DFT results

At the rev-vdW-DF2 level, ordered Ba₀.₇₅Sr₀.₂₅CuSb (C2/m) (remark: doubtful: it includes the strain energy of another functional's geometry) shows a mixing enthalpy with respect to P63/mmc BaCuSb and P63/mmc SrCuSb of 4.717 meV/atom.